Computed values

Q: What does DFT (r2SCAN) give for an O vacancy near the interfaces of HfO2 over SiO2 on Si(110) (0.4 Å into the amorphous SiO2 from interface 3, the second interface of SiO2 with HfO2, total charge 0, reaction: Si-Si + H2 → Si-H + H-Si) (remark: one path at one site in one model; not checked against measurements)?
A: The TS energy referenced to the separated reactants, neutral site and gas-phase H2 is 2.49 eV and the EFS relative to neutral site + H2(g) is 0.05 eV.